Simulation summary

When an O atom (bonded to 4 Zn at 1.92 to 1.98 Å) in amorphous In-Ga-Zn-O (In:Ga:Zn = 2:1:3) (melt-quench model no. 7, without defects) is calculated with HSE06 on r2SCAN geometries (remark: such values missed their lab check; a learned potential made the glass; the sign means little, as η is near 1), the ¹⁷O C_Q is -1.64 MHz.